Computed values

Task: estimate the HSE06 ΔSCF on r2SCAN+rVV10 geometries result for a surface As atom (bonded to 2 Ga and As; level with the surface's top heavy atom; one of 4 alike) of GaAs(100)-(2×2), ending in As dimers with one H each (remark: its lab check passed, but had no case like this; its calibration, in a metal, may not carry over).
Answer: As 3d5/2 ionization potential (IP, relative to vacuum, aligned to one experimental line) 45.67 eV

Q: What does DFT (PBEsol) give for P in place of Ru at the RuAl(110) / TiN(111) (Ti-terminated) coincidence interface (solute coverage 1 atom per 1.64 nm², 13:21 coincidence cell, 11.3° rotation, TiN strained 1.7% and -1.2%) (remark: the same calculation in r2SCAN missed its lab check; an idealized interface, with no sites tried inside the TiN; a lower, rearranged form isn't counted; the conductor would break within itself first)?
A: The Rice-Wang ΔW_sep per solute, solute retained on the cleaved RuAl surface (< 0 embrittling) is -1.22 eV.

Q: What does r2SCAN+rVV10 give for atomic N adsorbed on hydroxylated α-Al2O3(0001), with 15.3 bridging OH per nm² (adsorbate loading of 0.73 per nm²) (remark: not checked against measurements; at best metastable, as a reacted form is lower in r2SCAN+rVV10)?
A: The adsorbate binding energy Eb (more negative = stronger binding) is -0.11 eV and the E(adsorbate/surface) − E(surface) − ½E(N2) is 4.68 eV.

Task: estimate the ωB97M-V//ωB97X-D3(BJ) result for the gas-phase dissociation SeCl(NEtMe) → Se(NEtMe) + Cl (remark: not checked against measurements).
Answer: bond cleavage energy at 0 K 2.56 eV

Q: What does RPBE//rev-vdW-DF2 give for the reaction Co(CH3CH(CH3)NCHCHNC(CH3)CH3)* → Co* + CH3CH(CH3)NCHCHNC(CH3)CH3* on Al/Co-terminated CoAl(110) (remark: the saddle has no imaginary mode on a rigid slab; may include the slab's own magnetism; the program warned about an electronic state)?
A: The activation energy (Ea) relative to the adsorbed reactant state is 1.16 eV.

Task: estimate the DFT (r2SCAN) result for an O atom (bonded to 3 Zn; to 1 In and 3 Zn without the defect; 3.00 Å from the defect) at an O vacancy holding one H (charge -1; as H on metal; the missing O was bonded to 1 In and 2 Zn; nearest metals Zn at 1.8 Å, Zn at 2.0 Å, In at 2.2 Å, In at 3.2 Å and Zn at 3.3 Å) in amorphous In-Zn oxide (In:Zn = 1:2) (remark: not checked against measurements; a learned potential made the glass; it may ionize in a larger cell; metals trap two of the electrons, and in HSE06 such forms are almost never as stable as charge +1; without the cell's charged background, about 0.2 eV higher per unit of positive charge; with the core hole its sign may differ).
Answer: O 1s binding energy shift in the initial-state approximation, relative to the O mean in the pristine film -0.48 eV and change in the atom's initial-state O 1s binding energy on introducing the defect 0.07 eV

Task: estimate the harmonic transition-state theory on rev-vdW-DF2 result for Rh(cyclo[CCHCHCHCH])(cod)* → Rh(cod)* + cyclo[CCHCHCHCH]* on Rh(211) (cod: 1,5-cyclooctadiene) (remark: this method missed its lab check on barriers; no saddle, and the path may rise further).
Answer: log10 kf(200 °C) in s⁻¹ 7.5, log10 kf(300 °C) in s⁻¹ 8.5, log10 kf(400 °C) in s⁻¹ 9.2 and log10(k_rev/s⁻¹) at 300 °C, per site at unit coverages 4.3

Q: What does r2SCAN+rVV10 give for a periodic anatase TiO2/GeO2 (001) heterostructure (alternating 3 and 1 cation layers, stress-free, space group P-4m2) (remark: not checked against measurements)?
A: The mean titanium–ligand distance is 1.941 Å, the smallest nearest-neighbor distance around Ti is 1.916 Å, the effective coordination number of Ti is 5.9, the maximum Ti displacement from the ideal position is 0.03 Å, the mean germanium–ligand distance is 1.896 Å and the smallest nearest-neighbor distance around Ge is 1.881 Å.

Q: What does r2SCAN-D4//ωB97X-D3(BJ) give for the gas-phase ion-pair formation e⁻ + MoH2F → MoHF⁺ + H⁻ + e⁻ (remark: not checked against measurements)?
A: The thermochemical reaction threshold ΔE(0 K) is 10.59 eV.

Task: estimate the RPBE result for a Si dangling bond (back-bonded to two Ge and one O) near the HfO2/SiO2/Si0.75Ge0.25(001) interface with Si0.75Ge0.25 strained to Si (0.4 Å into the Si0.75Ge0.25 from interface 4, the lower (001) face of Si0.75Ge0.25 against SiO2, total charge 0, reaction: among the atoms of Si-Cl + H2O, a step that breaks Si-Cl and forms Si-O, Hf-Cl and Cl-H) (remark: one path at one site in one model; a more direct path may be much lower; not checked against measurements).
Answer: reverse reaction barrier 1.17 eV

Task: estimate the DFT (r2SCAN) result for wurtzite Al0.75Sc0.25N with 6.25% Mg on the cation sublattice compensated by V_N on 2.08% of N sites (unstressed, one Al33Sc12Mg3N47 SQS, uniform polarity inversion across the flat-layer hexagonal state).
Answer: spontaneous polarisation along c, taken as half the switched charge 108.5 μC/cm²

Q: What does rev-vdW-DF2 on r2SCAN+rVV10 geometries give for the reaction Si-H + NH3 → Si-NH2 + H2 of one molecule with one Si-H bond in hydrogenated amorphous silicon carbonitride (a-SiCN:H, 39 at.% H, Si36N22C28H54 cell) (at one 1.49 Å bond picked for a low product, with the attacked Si bonded to 1 H, 2 N and 1 C, and the leaving H to 1 Si) (remark: not checked against measurements; the glass is a bond-switching model)?
A: The ΔE(free molecule + empty glass → pre-reaction complex) is -0.24 eV.

Q: What does transition-state theory on rev-vdW-DF2//r2SCAN+rVV10 give for MoO2Cl2 adsorbed on a full inhibitor layer of 1,2,4-triazole (bound by triazole → C2H2N3* + ½ H2; 5.6 per nm²), less one molecule per cell, on pristine TiN(100) (supercell area of 1.78 nm²) (remark: not checked against measurements; with estimated vibrations)?
A: The Arrhenius desorption activation energy of the intact molecule at 400 °C is 1.26 eV, the log10 k_des (k_des in s⁻¹) for desorption of the intact molecule at 250 °C is 6.9, the log10 k_des (k_des in s⁻¹) for desorption of the intact molecule at 400 °C is 9.7 and the log10 k_des (k_des in s⁻¹) for desorption of the intact molecule at 550 °C is 11.4.

Q: What does DFT (r2SCAN) give for an O atom (bonded to 2 In and 1 Ga; 3.82 Å from the defect) at interstitial H (charge -1; as a hydroxyl; nearest metals In at 2.6 Å, Ga at 2.6 Å, In at 2.6 Å, Ga at 2.9 Å and Ga at 3.3 Å) in amorphous indium gallium zinc oxide with an atomic ratio of In:Ga:Zn = 1:2:1 (remark: such values missed their lab check; a learned potential made the glass; metals trap two of the electrons, and in HSE06 such forms are almost never as stable as charge +1; includes a lasting rearrangement of the glass)?
A: The ¹⁷O quadrupolar coupling constant C_Q is 4.91 MHz and the electric-field-gradient (EFG) asymmetry η is 0.38.

Q: What does HSE06 on r2SCAN geometries give for silicon (Fd-3m) (stretched equally in all directions within (111), thickness unconstrained) (remark: not checked against measurements)?
A: The theoretical biaxial strength estimated at the peak-stress strain from r2SCAN is 19.6 GPa.

Q: What does DFT (r2SCAN) give for an O atom (neighbours Ga at 1.86 Å (which has 5 O), Ga at 1.93 Å (5 O), In at 2.16 Å (4 O); 3.34 Å from the defect) at an O vacancy (charge +1; the missing O was bonded to 2 In and 1 Ga; nearest metals In at 1.9 Å, Ga at 2.2 Å, In at 2.2 Å, Zn at 3.8 Å and In at 3.9 Å) in amorphous indium gallium zinc oxide with an atomic ratio of In:Ga:Zn = 2:1:1 (remark: a learned potential made the glass; this form is never the stable one in HSE06)?
A: The integrated s spin density within the atom's PAW sphere is 0.003 electrons and the p-projected spin density integrated over the atomic PAW sphere is 0.047 electrons.